Hf8AlGaGe2B4 (Imm2)
functional: optPBE-vdW
remark: doubtful: it includes the strain energy of another functional's geometry
mixing energy relative to Hf4GaGeB2 and Hf4AlGeB2 in the P-6m2 structure: 2.099 meV atom⁻¹